DFT results

formula, symmetry, case, method, result
AlAs2CuLi2, "R3m, #160", -, MS2, electronic density of states near the Fermi level (within about 0.2 eV) 0.043 states/eV per atom
Si4Ti3Zr, "Pmc21, #26", "Pmc21 ordering, 40% unlike pairs", DFT (PBEsol), formation energy per atom -0.87 eV per atom